Simulation summary

Hf4ZnAlN2 (No. 187) by PET-OMat-S (machine-learned potential) -> elastic constant C44 80.85 GPa, Poisson's ratio (Hill average) 0.254, longitudinal speed of sound in a polycrystal 4.774 km/s, transverse speed of sound in a polycrystal 2.740 km/s, elastic Debye temperature 361.1 K
CsSnBi (No. 186) by DFT-PBEsol -> elastic constant C44 14.15 GPa, Poisson's ratio (Hill average) 0.265, longitudinal speed of sound in a polycrystal 2.478 km/s, transverse speed of sound in a polycrystal 1.402 km/s, elastic Debye temperature 133.3 K
MgCu2I4 (No. 121) by DFT-HSE06 -> elastic constant C44 12.27 GPa, Poisson's ratio (Hill average) 0.304, longitudinal speed of sound in a polycrystal 2.646 km/s, transverse speed of sound in a polycrystal 1.403 km/s, elastic Debye temperature 144.6 K
TiAuAl (I4mm) by EAM (force field) (remark: doubtful: it relaxed to a cell whose proportions differ from the given one's by over 8%) -> elastic constant C44 24.72 GPa, Poisson's ratio (Hill average) 0.398, longitudinal speed of sound in a polycrystal 3.631 km/s, transverse speed of sound in a polycrystal 1.493 km/s, elastic Debye temperature 193.2 K